{"formula": "L12 TaRh3", "sg": "Pm-3m", "case": "-3.6% uniaxial strain along [110], other dimensions held", "xc": "r2SCAN+SOC", "mean density of states in a window of roughly ±0.2 eV centred on E_F [states/eV per atom]": 0.466, "average Fermi velocity [10⁵ m/s]": 5.779, "E(ε) − E(0) [meV atom⁻¹]": 35.03, "uniaxial tensile stress (negative in compression) [GPa]": -22.87}
{"formula": "Ba2MgAl7", "sg": "P-4m2, tetragonal", "xc": "r2SCAN", "remark": "doubtful", "mean density of states in a window of roughly ±0.2 eV centred on E_F [states/eV per atom]": 0.262}
{"formula": "CrPd3", "sg": "Pm-3m, cubic", "case": "with the lattice vectors of CrRh3", "xc": "rVV10+SOC", "mean density of states in a window of roughly ±0.2 eV centred on E_F [states/eV per atom]": 1.157, "maximum spin magnetic moment on a single atom [Bohr magnetons]": 2.558, "maximum absolute local orbital moment [Bohr magnetons]": 0.022}
{"formula": "NbIrCo2", "sg": "P4/mmm, tetragonal", "case": "under biaxial strain of +1.6% in the (110) plane, other dimensions fixed", "xc": "LDA", "mean density of states in a window of roughly ±0.2 eV centred on E_F [states/eV per atom]": 0.881, "average Fermi velocity [10⁵ m/s]": 3.101, "E(ε) − E(0) [meV atom⁻¹]": 13.48, "mean in-plane stress σ_∥ (positive = tensile) [GPa]": 10.50}
{"formula": "HfPd2Cu", "sg": "I4/mmm, tetragonal", "xc": "rVV10", "mean density of states in a window of roughly ±0.2 eV centred on E_F [states/eV per atom]": 0.395, "average Fermi velocity [10⁵ m/s]": 5.277}
{"formula": "A15 Ti3Pt", "xc": "mBEEF", "mean density of states in a window of roughly ±0.2 eV centred on E_F [states/eV per atom]": 1.183}
{"formula": "Mg3GaN", "sg": "Pm-3m, cubic", "xc": "vdW-DF2", "mean density of states in a window of roughly ±0.2 eV centred on E_F [states/eV per atom]": 0.326}
{"formula": "ZnGe", "sg": "P-1", "case": "on the lattice of AlGe", "xc": "LDA", "mean density of states in a window of roughly ±0.2 eV centred on E_F [states/eV per atom]": 0.493, "average Fermi velocity [10⁵ m/s]": 7.036, "direction-averaged ω_p [eV]": 6.420, "mean ρ_0 × λ over crystal directions [10⁻¹⁶ Ω m²]": 10.26}
{"formula": "TiIrRhPt", "sg": "Pmmm, orthorhombic", "case": "uniaxial strain ε = +3% along [100]", "xc": "SCAN", "mean density of states in a window of roughly ±0.2 eV centred on E_F [states/eV per atom]": 0.419, "average Fermi velocity [10⁵ m/s]": 5.463}
{"formula": "L10 VPt", "case": "under biaxial strain of -2% in the (001) plane", "xc": "PBEsol", "mean density of states in a window of roughly ±0.2 eV centred on E_F [states/eV per atom]": 0.660, "average Fermi velocity [10⁵ m/s]": 4.932, "E(ε) − E(0) [meV atom⁻¹]": 19.84, "mean in-plane stress σ_∥ (positive = tensile) [GPa]": -11.97}
{"formula": "NiGaAs", "sg": "P4/nmm", "xc": "r2SCAN", "mean density of states in a window of roughly ±0.2 eV centred on E_F [states/eV per atom]": 0.380, "direction-averaged ω_p [eV]": 4.454, "Drude plasma frequency for light polarized in the basal plane [eV]": 4.472, "free-carrier plasma energy in the c direction [eV]": 4.417, "mean ρ_0 × λ over crystal directions [10⁻¹⁶ Ω m²]": 13.59, "in-plane ρλ product [10⁻¹⁶ Ω m²]": 13.76}
{"formula": "Lu2S", "sg": "P63mc, hexagonal", "xc": "LDA", "mean density of states in a window of roughly ±0.2 eV centred on E_F [states/eV per atom]": 0.679}
{"formula": "YZrAg4", "sg": "Cmmm, orthorhombic", "xc": "HSE06", "mean density of states in a window of roughly ±0.2 eV centred on E_F [states/eV per atom]": 0.282}
{"formula": "L12 NbRh3", "case": "under biaxial strain of +3% in the (110) plane", "xc": "HSE12", "mean density of states in a window of roughly ±0.2 eV centred on E_F [states/eV per atom]": 0.330, "average Fermi velocity [10⁵ m/s]": 7.218, "E(ε) − E(0) [meV atom⁻¹]": 45.77, "mean in-plane stress σ_∥ (positive = tensile) [GPa]": 16.28}
{"formula": "NiSiP", "sg": "F-43m", "xc": "r2SCAN", "mean density of states in a window of roughly ±0.2 eV centred on E_F [states/eV per atom]": 0.512, "average Fermi velocity [10⁵ m/s]": 5.813, "direction-averaged ω_p [eV]": 6.087, "mean ρ_0 × λ over crystal directions [10⁻¹⁶ Ω m²]": 8.626}
{"formula": "WNbCSi", "sg": "Pmm2", "case": "on the lattice of WMoCSi", "xc": "r2SCAN+SOC", "mean density of states in a window of roughly ±0.2 eV centred on E_F [states/eV per atom]": 0.540, "average Fermi velocity [10⁵ m/s]": 3.620}
{"formula": "DyFe2O6", "sg": "P-31m, trigonal", "xc": "r2SCAN", "mean density of states in a window of roughly ±0.2 eV centred on E_F [states/eV per atom]": 0.364, "maximum spin magnetic moment on a single atom [Bohr magnetons]": 4.817}
{"formula": "CaLuGaSi", "sg": "Amm2, orthorhombic", "case": "with the lattice vectors of CaLaGaSi", "xc": "SCAN", "mean density of states in a window of roughly ±0.2 eV centred on E_F [states/eV per atom]": 0.611}
{"formula": "Ir", "sg": "I4/mmm, tetragonal", "xc": "SCAN", "mean density of states in a window of roughly ±0.2 eV centred on E_F [states/eV per atom]": 0.984, "average Fermi velocity [10⁵ m/s]": 7.562}
{"formula": "Nb2CrMn", "sg": "Fm-3m, cubic", "case": "uniaxial strain ε = +2% along [001]", "xc": "HISS", "mean density of states in a window of roughly ±0.2 eV centred on E_F [states/eV per atom]": 0.500, "average Fermi velocity [10⁵ m/s]": 5.858, "E(ε) − E(0) [meV atom⁻¹]": 7.094, "uniaxial tensile stress (negative in compression) [GPa]": 7.840}
{"formula": "CuHfP2", "sg": "P4/nmm", "xc": "r2SCAN", "remark": "doubtful: the average over energy may be far from the value at the Fermi level itself, and can even change the other way", "mean density of states in a window of roughly ±0.2 eV centred on E_F [states/eV per atom]": 0.282}
{"formula": "V2MoTe6", "sg": "C2/m, monoclinic", "case": "uniaxial strain ε = -0.75% along [010]", "xc": "r2SCAN+D3(BJ)", "remark": "doubtful", "mean density of states in a window of roughly ±0.2 eV centred on E_F [states/eV per atom]": 0.342}
{"formula": "Ti3Sn", "sg": "Pm-3n, cubic", "xc": "PBEsol+SOC", "mean density of states in a window of roughly ±0.2 eV centred on E_F [states/eV per atom]": 1.704}
{"formula": "TiZrV2N4", "sg": "P3m1, trigonal", "case": "with the lattice vectors of TiNbV2N4", "xc": "TPSS", "mean density of states in a window of roughly ±0.2 eV centred on E_F [states/eV per atom]": 0.539}